First-principles data

crystal	symmetry	case	method	remark	result
beta-CaO₆P₂	-	(001) surface, outermost layer O, subsurface PO₂ and O, from the bulk band edges	r2SCAN	-	electron affinity 3.44 eV
monoclinic HfO₂	P2₁/c	fluorine-sulfur pair (F(O)–S(O))	HSE06	a level of F_O–S_O may be missing	transition level above valence band (+3/+1) 1.82 eV; transition level below conduction band (+3/+1) 3.87 eV; transition level above valence band (+1/-1) 5.33 eV; transition level below conduction band (+1/-1) 0.36 eV
Ba4CoNbO8	Cmmm	(111) surface, ending in O over 2 Ba	r²SCAN+U	-	tensile surface stress averaged over directions 0.6 N/m
Mg₂O₄Si	Fd3̄m	lithium substitutional on magnesium (Li(Mg))	r²SCAN with HSE06 band edges	further charges may be stable	zero phonon line (electron capture at charge 0) 5.11 eV; relaxation energy (electron capture at charge 0) 1.40 eV; mean phonon energy (electron capture at charge 0) 79 meV; lower bound on the Huang Rhys factor (electron capture at charge 0) 17.6; classical barrier to nonradiative capture (electron capture at charge 0) 2.47 eV; emission peak if radiative (electron capture at charge 0) 3.71 eV
CaIrSn₂	Cmcm	neutral iridium monovacancy (V(Ir)), Ir-rich	r2SCAN	-	formation energy 1.78 eV
Ba2SiSe4	P21/m	N on Se's site, site 4f at 0.01 0.51 0.28, in the growth that favours it most	r²SCAN+rVV10 with HSE06 band edges	further charges may be stable	formation energy with Fermi level at valence band top (charge +1) 4.05 eV; formation energy with Fermi level at valence band top (charge 0) 3.18 eV; formation energy with Fermi level at valence band top (charge -1) 4.08 eV
Cu₂GdO₄	C2/c	(111) surface, outermost layer O, subsurface O and GdO, from the bulk band edges	HSE06	-	ionization energy 6.20 eV
tetragonal perovskite O₃SnSr	-	vanadium substitutional on tin	r²SCAN with HSE06 band edges	-	transition level above valence band (+1/0) 2.54 eV; transition level below conduction band (+1/0) 0.94 eV; transition level above valence band (0/-1) 3.38 eV; transition level below conduction band (0/-1) 0.09 eV
NOZr₆	R32	(0001) surface, outermost layer O, subsurface 3 Zr and O	r2SCAN	-	work function 3.92 eV
Al₂S₄Zn	Fd3̄m	(311) surface, outermost layer a half layer of Al, subsurface 3 S	r2SCAN	-	surface energy 0.72 J/m²
Nb₂PdRuSn₂	I4̄2d	(001) surface, outermost layer RuPd, subsurface Nb₂Sn₂ and, on the other side, outermost layer Nb₂Sn₂, subsurface RuPd	r2SCAN	-	mean surface energy 2.06 J/m²; mean tensile surface stress averaged over directions 1.7 N/m
Cs₂F₆InNa	Fm3̄m	(111) surface, outermost layer a half layer of Na, subsurface CsF₃, from the bulk band edges	r2SCAN	-	electron affinity 0.53 eV
GeSb₂Te₄	R3m	tin substitutional on antimony (Sn(Sb)), site 3a at 0 0 0.48	HSE06	-	transition level above valence band (0/-1) 0.00 eV; transition level below conduction band (0/-1) 0.40 eV
BaBi₂O₄	C2/m	nitrogen substitutional on oxygen (N(O)), site 4i at 0.08 0 0.17, in the growth that favours it most	r²SCAN+rVV10 with HSE06 band edges	-	formation energy with Fermi level at valence band top (charge +3) -0.34 eV; formation energy with Fermi level at valence band top (charge +2) 0.63 eV; formation energy with Fermi level at valence band top (charge 0) 3.49 eV; formation energy with Fermi level at valence band top (charge -1) 4.84 eV
O₄SnZn₂	P4₁22	tin-on-zinc antisite defect (Sn(Zn)), site 4a at 0 0.22 0	DD-RSH-CAM	further charges may be stable	transition level above valence band (+2/+1) 4.70 eV; transition level below conduction band (+2/+1) 0.11 eV; transition level above valence band (+1/0) 4.78 eV; transition level below conduction band (+1/0) 0.03 eV
ordered CdTe₀.₂₅Se₀.₇₅	Pmm2	(010) surface, outermost layer CdSe, subsurface CdSe and CdSe, from the bulk band edges	HSE06	-	ionization energy 5.92 eV